First-principles data

Task: estimate the r²SCAN result for Ba4ScSbTa2O12 in P4/mmm (-2% uniaxial strain along [110]).
Answer: N(E) within ~0.4 eV of EF 0.132 states/eV per atom

Task: estimate the r²SCAN result for PbSiC2 in P-4m2.
Answer: atomic volume 13.8 Å³/atom

Task: estimate the AM05 result for fcc Ni (no spin).
Answer: total energy relative to the FM-initialised calculation 58.84 meV per Ni atom

Q: What does GGA-PBEsol give for TaN in P6̄2m, No. 189?
A: The N(E) within ~0.2 eV of EF is 0.097 states/eV per atom.